Simulation summary

Q: What does GGA-PBEsol give for the band of the bend of SiH bonded to Cl and two Si (the higher in wavenumber of 2 such; one mode per cell) at the reacting site before the step Cl* + H* → HCl(g) (with both atoms from the first of two neighbouring top atoms that aren't dimerised (SiH-Cl and SiH-H); each site atom also has an outer H) on otherwise hydrogen-saturated 2×1 silicon (001) surface (cell area 2.4 nm²) (remark: not checked against measurements)?
A: The infrared intensity (per cell, field normal to the surface) is 14 km/mol.

Task: estimate the r2SCAN+rVV10 result for the band of the symmetric Hf-N stretch of N bonded to two C and Hf (mixed with the rock of CH3 bonded to N; symmetric N-C stretch of CH3 bonded to N; one mode per cell) at the reacting site after the step Zn-O-H* + Hf(NMe2)4 → Zn-O-Hf(NMe2)3* + HNMe2 (earlier: ZnMe2 binds at O-H and loses Me as CH4, then H2O replaces the grafted group's Me with OH, releasing CH4) on hydroxylated (101) face of α-cristobalite SiO2 with 4.9 OH nm⁻² present as single silanols (cell area 1.6 nm²) (remark: not checked against measurements; the product may have lower forms).
Answer: infrared intensity (per cell, field normal to the surface) 13 km/mol